Q: What does r²SCAN give for LaIrCu (Pnma)?
A: The volume is 19.8 Å^3/atom.